Computed values

With r2SCAN, we obtain for Ti2O2(SO4)(OH)2·2H2O [No. 15] a V/N of 11 Å³ per atom.
Calculations on Zr2Co5GeB2 [P4/mbm] with r2SCAN yield a shear elastic modulus of 108 GPa and a Young's modulus of 276 GPa.
With HSE06, we obtain for InZn2LiTe4 [No. 31] a ΔH_f of -0.7 eV per atom.
With r2SCAN, we obtain for Ir7FeLa16O48 [No. 2] a volumetric mass density of 6.97 g/cc, an energy relative to the most stable decomposition products of 6 meV atom⁻¹ and a cohesive energy per atom of 6.01 eV per atom.
Calculations on Cr4Al2O9 [No. 150] with HSE06 yield a ΔH_f of -2.6 eV per atom.
Calculations on Sc2Hf3N6 [C2/m] with r2SCAN yield a volumetric mass density of 8.58 g/cc, an energy relative to the most stable decomposition products of 35 meV atom⁻¹ and a cohesive energy per atom of 7.04 eV per atom.
With r2SCAN, we obtain for GaLaTe2 [No. 11] a bulk modulus B_0 of 47 GPa.
Calculations on Zr8Ru7OsTe8 [F-43m] with r2SCAN yield a shear elastic modulus of 68 GPa and a Young's modulus of 177 GPa.
Calculations on GaNi3Mo6N2 [No. 5] with r2SCAN yield a magnetic moment of 0.0 Bohr magnetons per atom.
Calculations on Sc2SrS4 [No. 62] with r2SCAN+rVV10 yield a ΔH_f of -2.3 eV per atom.
Calculations on CsPS4 [No. 20] with r2SCAN+rVV10 yield a self-trapping energy E_ST of a hole of 0.24 eV and an energy of the self-trapped hole level above the valence band maximum of 0.78 eV.
Calculations on an AlIr3Ti2(0001) slab [No. 164] with r2SCAN yield a work function φ of 4.8 eV.